Calculated properties

crystal & system & functional & electron band mass [m_0] & experiment \\
\hline
cassiterite (stannic oxide) & under biaxial strain of +3% in the (001) plane & GGA-PBEsol & 0.18 & unstrained SnO2 (P42/mnm): electron mass = 0.3 m_e (density-of-states) \\